Compound	Symmetry	Method	Modulus of elasticity in shear [GPa]	Young's modulus of elasticity [GPa]
Cu2MgSiSeS3	Cm	r²SCAN+rVV10	30	80
AlVO4	P-1	r2SCAN meta-GGA	60	155
rhombohedral HfTi3CN3	R3m	r2SCAN meta-GGA	191	464
AgHg2BS4	I-4	r²SCAN+rVV10	18	51
Mn3Au11	C2/m	r2SCAN meta-GGA	34	93
trigonal LiScTeSe	P3m1	r²SCAN+rVV10	12	33
HfTi7Sn16O32	I222	r2SCAN meta-GGA	18	49
orthorhombic HfNbB2	Amm2	DFT-LDA	189	452
trigonal Mg4ZnSe5	P3m1	r²SCAN+rVV10	18	49
monoclinic Mo5C2	C2/c	GGA-PBEsol	136	354
orthorhombic Nb3PN	Cmcm	r2SCAN meta-GGA	118	306
orthorhombic NbMoC	Fdd2	r2SCAN meta-GGA	142	364